Simulation summary

At the r2SCAN+rVV10 level, KTcH2Br8 (P-1, no. 2) shows a density of states effective mass of holes of 6.2 m₀, a N_v at room temperature of 3.9e+20 per cm³ and a VB1–VB2 splitting in the spin channel of the VBM of 0.05 eV.
At the r2SCAN+rVV10 level, Na2Zn2(C2O4)3·2H2O (P2_1/c, no. 14) shows a 44 component of the elastic stiffness tensor in Voigt notation of 9.9 GPa, a 55 component of the elastic stiffness tensor in Voigt notation of 12.0 GPa, a 66 component of the elastic stiffness tensor in Voigt notation of 18.1 GPa, a 15 component of the elastic stiffness tensor in Voigt notation of 7.4 GPa, a 25 component of the elastic stiffness tensor in Voigt notation of 7.4 GPa and a 35 component of the elastic stiffness tensor in Voigt notation of 4.2 GPa.
At the r²SCAN level, Ba2Pt3CuSn4 (P-4m2) shows a Ba 5d projected DOS at the Fermi level (states/eV per Ba atom) of 0.52, a Pt 5d projected DOS at the Fermi level (states/eV per Pt atom) of 0.26, a Cu 3d projected DOS at the Fermi level (states/eV per Cu atom) of 0.13, a Sn 5s projected DOS at the Fermi level (states/eV per Sn atom) of 0.044 and a Sn 5p projected DOS at the Fermi level (states/eV per Sn atom) of 0.54.
According to r²SCAN, Co6Ge2Si (Amm2, no. 38) has a per-atom electron population of the occupied Co(3d) states of 7.9, a Co 3d-band center vs. E_F (occupied states) of -2.33 eV, a per-atom electron population of the occupied Ge(4s) states of 1.4, a Ge 4s-band center vs. E_F (occupied states) of -10.00 eV, a per-atom electron population of the occupied Ge(4p) states of 3.1 and a Ge 4p-band center vs. E_F (occupied states) of -4.79 eV.
At the r²SCAN level, Zr6O (P-31m, no. 162) shows an optical dielectric constant (real part, 633 nm) of -1.7 and an ε″(633 nm) of 27.
According to r²SCAN, Sc4MgPd3 (P4/mmm, no. 123) has a density of states at the Fermi energy of 0.65 per eV per atom.
According to r²SCAN, NaPr2(SO4)2F3 (C2/c, no. 15) (remark: 4f levels left out) has a slope of E_g versus pressure of 69.2 meV/GPa, a calculated dE_g/d ln V of -6.39 eV, a calculated dE_g^dir/d ln V of -6.53 eV and an incompressibility K of 92.3 GPa.
According to r²SCAN, Fe4Co (C2/m, no. 12) has an interband ε_2 at 0.5 eV of 39, an interband ε_2 at 0.75 eV of 28, an interband ε_2 at 1 eV of 25, an interband ε_2 at 1.25 eV of 24, an interband ε_2 at 1.5 eV of 22 and an interband ε_2 at 2 eV of 18.
According to r²SCAN, Cu2ZrSb2O4Se2 (I4/mmm) has an electric field gradient V_zz at Cu of -0.99 ×10²¹ V/m², a (V_xx − V_yy)/V_zz at the Cu site of 0.00, a Cu quadrupolar coupling constant C_Q (absolute value) of 5.28 MHz, a highest nuclear quadrupole resonance frequency of copper of 2.64 MHz, an electric field gradient V_zz at Zr of 0.93 ×10²¹ V/m² and a (V_xx − V_yy)/V_zz at the Zr site of 0.00.
According to r²SCAN, AcBeThN3 (P2_1/m, no. 11) has an energy offset between the first and second valence bands of 0.00 eV.
At the r²SCAN level, NaRe2O2F6 (C2/m, no. 12) shows a plasma frequency ω_p of 4.18 eV, a root-mean-square Fermi velocity of 6.79 ×10⁵ m/s, a bulk resistivity × electron mean free path of 19.7 ×10⁻¹⁶ Ω m², a lowest Drude plasma frequency of 0.03 eV, a Drude plasma energy (maximum over directions) of 7.24 eV and a ρ_0λ along the best axis of 6.57 ×10⁻¹⁶ Ω m².
According to r²SCAN, LaNi2Pt3 (P6/mmm, no. 191) has an unscreened Drude plasma energy of 3.83 eV, a smallest eigenvalue of the unscreened plasma frequency tensor of 3.74 eV, a −ε_1/ε_2 at 633 nm of 0.38, an opaque-surface solar absorptance α_sol of 35 %, a luminous transmittance T_lum for a 10 nm thin film of 23 % and a hyperbolic bandwidth of 0.00 eV.